underdense amorphous InGaZnO₄ of density 4.75 g/cm³, Ga atom (bonded to 4 O; 3.59 Å from the defect) at interstitial H (charge -1; as H on metal; nearest metals Ga at 1.6 Å, Ga at 3.3 Å, Zn at 3.5 Å, Zn at 3.5 Å and Ga at 3.6 Å) by r2SCAN (remark: such values missed their lab check; a learned potential made the glass; usually not the lowest form at this charge; includes a lasting rearrangement of the glass) → ⁷¹Ga QCC (C_Q) -17.3 MHz, η (EFG) 0.79
amorphous Ga2O3, Ga atom (bonded to 6 O; to 5 O without the defect; 3.86 Å from the defect) at an O vacancy holding two H (charge 0; as two H on metals; the missing O was bonded to 3 Ga; nearest metals Ga at 1.7 Å, Ga at 1.9 Å, Ga at 2.1 Å, Ga at 2.9 Å and Ga at 3.2 Å) by r2SCAN (remark: such values missed their lab check; a learned potential made the glass) → ⁷¹Ga QCC (C_Q) 29.2 MHz, η (EFG) 0.15